Computed values

GFN1-xTB (tight binding) run on monoclinic C1 Si3 in C2/m, -0.75% (001) biaxial strain finished: computed band gap = 0.0 eV